compound	symmetry	theory	result
Sc2CuIn	P4/mmm	DFT-r2SCAN	real permittivity ε′ at 633 nm 2.3; Im(ε) at 633 nm 17
CsCdGaBr4	P21/m	DFT-HSE06	calculated band-gap energy 3.64 eV
Zr3IrN	Cmcm	DFT-r2SCAN	ωp 3.28 eV; RMS Fermi velocity 3.77 ×10⁵ m/s; interconnect figure of merit ρλ 18.1 ×10⁻¹⁶ Ω m²; minimum plasma energy ħω_p 2.79 eV; ωp,max 3.95 eV; ρλ product along the best axis 12.8 ×10⁻¹⁶ Ω m²
K2PtCl4	P4/mmm	r2SCAN + SOC	spin splitting of the valence band 0.00 meV; spin-splitting coefficient αVB 0.00 eV Å; conduction-band spin splitting 0.00 meV; SOC-induced spin-splitting parameter α (conduction band) 0.00 eV Å
Na2UGeO6	P4_2/m	r2SCAN shifted to the HSE06 gap	long-wavelength index of refraction 1.78; high-frequency dielectric constant ε∞ 3.18; n(589 nm) 1.81; long-wavelength refractive-index anisotropy 0.068; refractive-index anisotropy at 589 nm 0.066; Abbe coefficient 36
NdGa6	P4/nbm	DFT-r2SCAN	resistivity–mean free path product along the worst axis 54.2 ×10⁻¹⁶ Ω m²
Mg6Ga5Bi	Cmmm	DFT-r2SCAN	incompressibility 51 GPa
Zn(C2NF3)2(AsF6)2	P21/c	r2SCAN+rVV10	m*e (∥ layers) 1.4 m0; electron DOS effective mass 2.9 m0; Nc at 300 K 1.3e+20 per cm³; energy separation to the next conduction band 0.09 eV; mh 20 m0; in-plane effective mass of holes 14 m0